At the PBEsol level, the Cl_S defect in CrNaS₂ (R3̄m, rhombohedral) (1-in-14 doping, with -3% equibiaxial strain parallel to (0001)) shows an energy of substitution of 0.32 eV.
At the r2SCAN+D3(BJ)-ATM level, the Sn_Ge defect in C₃GeSi₄ (Amm2, orthorhombic) (1-in-4 replacement) shows an energy of substitution of 2.28 eV.